crystal & case & functional & remark & result \\
\hline
the fcc Al(111) / 4 atomic planes of bcc Ta(110) / fcc Al(111) junction & listed from the bottom up, matched at 6:5:6 surface cells, strained by up to 3.1%, each crystal's close-packed rows turned from the last one's by 19° then 19°, the two leads twinned & DFT-r2SCAN & an idealized interface & interplanar spacing across the interface between the lower Al and the Ta 2.15 Å; shortest distance from atoms of the lower Al slab to atoms of the Ta layer 2.72 Å \\
the C54 TiSi2(001) / one sheet of graphene / C54 TiSi2(001) junction & listed from the bottom up, matched at 1:4:1 surface cells, strained by up to 1.8%, each crystal's close-packed rows turned from the last one's by 29° then 29°, with a the shortest axis and c the longest, taking the sheet's zigzag rows & r2SCAN+rVV10 & an idealized interface & interlayer spacing (between the graphene and the upper TiSi2) 3.04 Å; shortest C-Si distance (between the graphene and the upper TiSi2) 3.19 Å; shortest C-Ti distance (between the graphene and the upper TiSi2) 3.00 Å \\
fcc Rh(111) / 4 atomic planes of fcc Ir(111) / fcc Rh(111) junction & lowest layer first, largest strain 0.8%, close-packed atomic rows parallel, two aligned leads & DFT-r2SCAN & an idealized interface; a lower structure may exist & plane-to-plane distance from the topmost iridium layer to the first rhodium layer above it 2.21 Å; minimum interatomic distance d(Ir–Rh) from the Ir to the upper Rh 2.70 Å \\
bcc Mo(110) / 6 atomic planes of Ta-terminated anti-CdI2-type Ta2N(0001) / bcc Mo(110) junction & listed bottom to top, 9:8:9 surface-cell match, strain ≤ 2.5%, close-packed rows parallel & DFT-r2SCAN & an idealized interface & d$_{int}$ (lower Mo to Ta$_2$N) 2.34 Å; shortest Mo–N interatomic distance at the lower Mo/Ta$_2$N interface 3.72 Å; shortest Mo–Ta interatomic distance at the lower Mo/Ta$_2$N interface 2.73 Å \\
all-(111) fcc Al/rock-salt TaN/fcc Al junction with 7 atomic planes of N-terminated TaN & lowest layer named first, shared in-plane supercell holding 16:13:16 surface cells, peak strain 0.5%, angle between close-packed rows across the lower interface 14°, across the upper 14°, metal on both sides oriented alike & DFT-r2SCAN & an idealized interface & d$_{int}$ (lower Al to TaN) 1.85 Å; shortest Al–N interatomic distance at the lower Al/TaN interface 1.85 Å; shortest Al–Ta interatomic distance at the lower Al/TaN interface 3.27 Å \\
the Si-terminated fluorite CoSi2(111) / 4 atomic planes of bcc Mo(110) / Si-terminated fluorite CoSi2(111) junction & listed from the bottom up, matched at 8:15:8 surface cells, strained by up to 3%, each crystal's close-packed rows turned from the last one's by 5° then 5°, the two leads aligned & DFT-r2SCAN & an idealized interface & interlayer spacing (between the lower CoSi2 and the Mo) 2.06 Å; minimum interatomic distance d$_{min}$(Si–Mo) from the lower CoSi$_2$ slab to the Mo layer 2.38 Å; minimum interatomic distance d$_{min}$(Co–Mo) from the lower CoSi$_2$ slab to the Mo layer 2.73 Å \\
hcp Ru(0001) / Ti-terminated C49 TiSi2(010) junction & lower crystal first, 12:6 ratio of surface cells, max. strain 1.8%, 14° between close-packed directions of adjacent crystals & DFT-r2SCAN & an idealized interface & interface interlayer spacing, Ru below, TiSi$_2$ above 2.15 Å; smallest Ru–Si spacing between the lower Ru and the upper TiSi$_2$ 2.47 Å; smallest Ru–Ti spacing between the lower Ru and the upper TiSi$_2$ 2.39 Å \\
hcp Ru(0001) / 4 atomic planes of hcp Re(0001) / hcp Ru(0001) junction & ordered bottom → top, strained ≤1.3%, close-packed directions in parallel & DFT-r2SCAN & an idealized interface & plane-to-plane distance from the topmost rhenium layer to the first ruthenium layer above it 2.13 Å; minimum interatomic distance d(Re–Ru) from the Re to the upper Ru 2.65 Å \\
Al-terminated θ-CuAl2(110) / 4 atomic planes of bcc W(110) / Al-terminated θ-CuAl2(110) junction & layers given from bottom to top, coincidence supercell of 4:11:4 surface cells, strain ≤ 3%, close-packed directions rotated by 14° then 14° from one crystal to the next & DFT-r2SCAN & an idealized interface; a lower structure may exist & interlayer spacing (between the lower CuAl2 and the W) 2.15 Å; minimum interatomic distance d$_{min}$(Al–W) from the lower CuAl$_2$ slab to the W layer 2.61 Å; minimum interatomic distance d$_{min}$(Cu–W) from the lower CuAl$_2$ slab to the W layer 2.59 Å \\
Al-terminated θ-CuAl2(110) / one sheet of graphene / Al-terminated θ-CuAl2(110) junction & layers listed bottom up, coincidence at 1:4:1 surface cells, strain ≤ 1.3%, successive twists 28° then 28° between close-packed directions, zigzag direction for the 2D sheet & r2SCAN+rVV10 & an idealized interface & interlayer spacing (between the graphene and the upper CuAl2) 3.19 Å; shortest C-Al distance (between the graphene and the upper CuAl2) 3.18 Å; shortest C-Cu distance (between the graphene and the upper CuAl2) 3.65 Å \\
the fcc Rh(111) / 1 atomic plane of hcp Ru(0001) / fcc Rh(111) junction & listed from the bottom up, strained by up to 0.4%, close-packed rows parallel, the two leads twinned & DFT-r2SCAN & an idealized interface & interplanar spacing across the interface between the lower Rh and the Ru 2.14 Å; shortest distance from atoms of the lower Rh slab to atoms of the Ru layer 2.65 Å \\
fcc Ag (bottom) / fcc Rh (top) interface on (111) planes & lower crystal first, 13:16 ratio of surface cells, max. strain 1.4%, 14° between close-packed directions of adjacent crystals & DFT-r2SCAN & an idealized interface & interlayer distance between the lower Ag and the upper Rh 2.46 Å; shortest Ag–Rh distance across the interface between the lower Ag and upper Rh slabs 2.64 Å \\